DFT results

According to r2SCAN+D3(BJ), TaW3S5Se3 (Cm) has a minimum first-shell coordination distance d_min of S of 2.402 angstrom and a longest S bond length in the first coordination shell of 2.454 angstrom.
According to HSE12, the Co-Pt-Au-Cu compound Co2Pt4AuCu (P4mm) has a calculated bandgap of 0.0 eV.
According to r²SCAN, the Co-In compound CoIn4 (Im-3m) has a volume of 23 Å³/atom.
At the HSEsol level, the Ti-Mo compound Ti3Mo4 (I4/mmm) (biaxially strained by +1.6% in the (001) plane, cell otherwise fixed) shows a calculated bandgap of 0.0 eV.
According to r²SCAN, rock-salt NiO (biaxially strained by +1.6% in the (001) plane, cell otherwise fixed) (remark: not the ground state) has an average nearest-neighbour interatomic distance of 2.095 angstrom, a minimum first-shell coordination distance d_min of Ni of 2.095 angstrom and a longest Ni bond length in the first coordination shell of 2.128 angstrom.
Experimentally, BaBiO3 (C2/m) has a bulk modulus of 157 GPa (high-pressure X-ray diffraction). According to HSE06, simple cubic BaBiO3 has a compression modulus of 124 GPa.
At the OFR2 level, LuPt5As (lutetium platinum arsenide) (P4/mmm) shows a calculated bandgap of 0.0 eV.
According to HSE06+D3, C5FeO5 (C2/c) (under an applied pressure of 6 GPa) has a calculated E_g^dir of 4.721 eV.
According to PBEsol, CdGeO3 (R-3c) (under an applied pressure of 20 GPa) (remark: without LO-TO splitting) has a maximum zone-center phonon frequency (no LO-TO splitting) of 837 cm^-1.
At the r2SCAN+rVV10 level, TaNb2WTe8 (tantalum niobium tungsten telluride) (Imm2) shows a volume of 27 Å³/atom.
According to LDA, the W-Fe-Pt compound WFe2Pt (I-4m2) has a lowest optical-branch frequency at the BZ center (negative for an imaginary mode) of 151.9 cm^-1.
Measurements on unstrained ZrTe2 (CdI2 type, P-3m1) find a = 3.95 Å. Measurements on unstrained ZrTe2 (P-3m1) find a density of 6.38 g/cm³. At the r2SCAN+D3(BJ) level, 1T-ZrTe2 (P-3m1) (ε_[11-20] = -2%, uniaxial) shows a unit cell dimension a of 3.975 angstrom, a c of 6.734 angstrom, a density of 6.320 g/cc, an average nearest-neighbour interatomic distance of 2.892 angstrom, a minimum first-shell coordination distance d_min of Te of 2.892 angstrom and a longest Te bond length in the first coordination shell of 2.906 angstrom.